At the GGA-PBEsol level, face-centered cubic copper shows an elastic modulus C<sub>44</sub> of 92.39 GPa, a ν (Hill average) of 0.341, a longitudinal acoustic velocity (polycrystalline average) of 5.128 km s⁻¹, a polycrystalline transverse sound velocity of 2.517 km s⁻¹ and a Debye temperature derived from elastic moduli of 374.6 K. As measured, Cu (Fm-3m) has a C44 of 75.3 GPa (fcc, single crystal, 298 K), a Poisson's ratio of 0.36 (commercially pure), a longitudinal speed of sound of 4660 m/s (ultrasonic), a transverse speed of sound of 2.33 km/s (annealed) and a Debye temperature of 315 K (3-layer polytype, calorimetric, Debye curve fitted where Cm = half of 3R). According to MACE-MPA-0 (machine-learned potential), TaSiC<sub>2</sub> [#156] has an elastic modulus C<sub>44</sub> of 5.63 GPa, a ν (Hill average) of 0.412, a longitudinal acoustic velocity (polycrystalline average) of 5.496 km s⁻¹, a polycrystalline transverse sound velocity of 2.127 km s⁻¹ and a Debye temperature derived from elastic moduli of 311.2 K. According to PET-OMat-S (machine-learned potential), PtHg [#123] has an elastic modulus C<sub>44</sub> of 36.86 GPa, a ν (Hill average) of 0.391, a longitudinal acoustic velocity (polycrystalline average) of 3.207 km s⁻¹, a polycrystalline transverse sound velocity of 1.357 km s⁻¹ and a Debye temperature derived from elastic moduli of 173.8 K. Experiment gives PtHg (tetragonal, P4/mmm) a Debye temperature of 206 K (199Hg Mössbauer recoil-free fraction). According to PET-OMat-S (machine-learned potential), YSc<sub>2</sub>Al<sub>2</sub>N<sub>5</sub> [#160] has an elastic modulus C<sub>44</sub> of 115.8 GPa, a ν (Hill average) of 0.251, a longitudinal acoustic velocity (polycrystalline average) of 8.788 km s⁻¹, a polycrystalline transverse sound velocity of 5.068 km s⁻¹ and a Debye temperature derived from elastic moduli of 755.4 K.